LiPt6Cd (No. 123), Ni_Cd, substitution level 1/4 by r2SCAN meta-GGA => density of states within about 0.4 eV of the Fermi level 0.704 states/eV per atom, spin polarisation near the Fermi level -6.36 %